DFT results

We ran rev-vdW-DF2 on W3Se2Te4 (space group P3m1) (+1.6% uniaxial strain along [1-100]) and found that its hole mass (harmonic mean over directions) is 0.651 m_e, its energy relative to the unstrained cell is 2.634 meV/atom and its uniaxial stress, positive in tension is 2.163 GPa. We ran TASK on SnAsS3 (space group C2/m) and found that its hole mass (harmonic mean over directions) is 0.720 m_e and its median energy of the optical transitions is 4.737 eV. We ran DFT (r2SCAN) on monoclinic Pb2CaB2Se6 (space group C2/m) and found that its hole mass (harmonic mean over directions) is 0.789 m_e. When monoclinic C10H8I2N2Pt (space group C2/c) (pressurized to 6 GPa) is calculated with r²SCAN+D3(BJ), the hole mass (harmonic mean over directions) is 1.855 m_e. We ran DFT (PBEsol) on Sr4Sb2Se (space group I4/mmm) and found that its hole mass (harmonic mean over directions) is 0.232 m_e. We ran GLLB-SC on orthorhombic Cd3GeS3Te (space group Amm2) and found that its hole mass (harmonic mean over directions) is 0.707 m_e. We ran DFT (r2SCAN) on tetragonal Pb2AlTaO6 (space group P4/mmm) and found that its hole mass (harmonic mean over directions) is 0.507 m_e and its median energy of the optical transitions is 6.618 eV. In the lab, Ag2S (β) shows a hole mass of 0.23 m_e. We ran TASK on Ag2S (space group Cmcm) (remark: doubtful) and found that its hole mass (harmonic mean over directions) is 1.068 m_e. We ran TPSS on Ga3Al2As5 (space group I-4m2) (-1.5% uniaxial strain along [100]) and found that its hole mass (harmonic mean over directions) is 0.157 m_e, its energy relative to the unstrained cell is 1.896 meV/atom and its uniaxial stress, positive in tension is -1.697 GPa. When Cs2PbHgCl6 (space group Fm-3m) (-3.6% uniaxial strain along [111]) is calculated with DFT (LDA), the hole mass (harmonic mean over directions) is 0.472 m_e. When monoclinic GaAl5P4As2 (space group Cm) is calculated with DFT (r2SCAN), the hole mass (harmonic mean over directions) is 0.382 m_e. We ran mTASK on rhombohedral GeCl3 (space group R-3) (remark: doubtful) and found that its hole mass (harmonic mean over directions) is 2.738 m_e. We ran DFT (PBEsol) on orthorhombic Zn3SSeTe (space group Imm2) (uniaxially strained by -1.5% along [010]) and found that its hole mass (harmonic mean over directions) is 0.228 m_e, its energy relative to the unstrained cell is 1.412 meV/atom and its uniaxial stress, positive in tension is -1.221 GPa. When cubic LiLuNiSi (space group F-43m) is calculated with DFT (LDA), the hole mass (harmonic mean over directions) is 0.357 m_e. We ran DFT (PBEsol) on orthorhombic Ta3N5 (uniaxially strained by -1.5% along [100]) (remark: doubtful) and found that its hole mass (harmonic mean over directions) is 0.513 m_e. We ran r²SCAN+D3(BJ) on monoclinic SnZnO2 (space group P2_1/m) and found that its hole mass (harmonic mean over directions) is 1.459 m_e. We ran MS0 on tetragonal CdInGaGeN4 (space group I-4) (uniaxially strained by -2% along [100]) and found that its hole mass (harmonic mean over directions) is 0.247 m_e, its energy relative to the unstrained cell is 2.219 meV/atom and its uniaxial stress, positive in tension is -2.522 GPa. When In2AlGaSe6 (space group P1) is calculated with DFT (r2SCAN), the hole mass (harmonic mean over directions) is 0.454 m_e. When triclinic ordered LiIn0.5Ga0.5SeTe (space group P1) is calculated with DFT (r2SCAN) (remark: doubtful), the hole mass (harmonic mean over directions) is 0.752 m_e. When trigonal HfSn3S6Se2 (space group P3m1) is calculated with DFT (LDA), the hole mass (harmonic mean over directions) is 0.498 m_e. We ran DFT (r2SCAN) on tetragonal K2TiWN4 (space group I-4) and found that its hole mass (harmonic mean over directions) is 0.896 m_e, its shear modulus (Hill average) is 28.04 GPa, its Young's modulus (Hill average) is 73.05 GPa, its elastic constant C11 is 123.4 GPa and its elastic constant C12 is 26.18 GPa. When monoclinic ordered Ag2CdSn0.5Ge0.5S4 (space group Pm) (pressurized to 1.5 GPa) is calculated with SCAN, the hole mass (harmonic mean over directions) is 0.433 m_e. When rhombohedral MgPbSSe (space group R3m) is calculated with GLLB-SC, the hole mass (harmonic mean over directions) is 0.346 m_e. When orthorhombic tridymite (SiO2) (space group C222_1) (uniaxially strained by -2% along [100]) is calculated with DFT (PBEsol) (remark: doubtful), the hole mass (harmonic mean over directions) is 2.729 m_e. We ran r²SCAN+D3(BJ)-ATM on monoclinic C7H5As (space group Pc) (remark: doubtful) and found that its hole mass (harmonic mean over directions) is 1.809 m_e. We ran SCAN on monoclinic AuTlCl4 (space group C2/m) (lattice parameters set to AuTlBr4 values) (remark: doubtful) and found that its hole mass (harmonic mean over directions) is 2.139 m_e. We ran rVV10 on monoclinic C7H4Br2O (space group P2_1/m) (under biaxial strain of +3% in the (010) plane) and found that its hole mass (harmonic mean over directions) is 1.341 m_e, its energy relative to the unstrained cell is 2.094 meV/atom and its mean in-plane stress, positive in tension is 0.784 GPa. We ran PBEsol+D3 on rhombohedral RbK4CuBi2 (space group R-3m) and found that its hole mass (harmonic mean over directions) is 0.669 m_e, its elastic constant C11 is 32.76 GPa, its elastic constant C12 is 12.55 GPa, its elastic constant C13 is 5.10 GPa and its elastic constant C33 is 40.84 GPa. When NiAs-type MgTe (space group P6_3/mmc) (uniaxially strained by -1% along [1-100]) is calculated with DFT (LDA), the hole mass (harmonic mean over directions) is 0.288 m_e, the energy relative to the unstrained cell is 0.510 meV/atom and the uniaxial stress, positive in tension is -0.626 GPa. When Kr (space group P63/mmc) is calculated with rVV10, the hole mass (harmonic mean over directions) is 1.771 m_e. We ran hybrid DFT (HSE06) on LiCdAlTe3 (space group Cm) (remark: doubtful) and found that its hole mass (harmonic mean over directions) is 0.433 m_e. We ran DFT (PBEsol) on LiNbO3-type LiTaO3 (+1.12% shear deformation between [0001] and [11-20]) (remark: doubtful) and found that its hole mass (harmonic mean over directions) is 2.261 m_e.